Hg₄As₆O₁₁ (space group C2/c, No. 15), gap: HSE06, wavelength: 225, period: 100, width: 30, height: 150 | Meep, on r²SCAN+rVV10 with the gap of HSE06 | wire-grid polarisation extinction ratio for 225 nm light 28.9 dB | wire-grid polarizer transmittance at 225 nm 41 %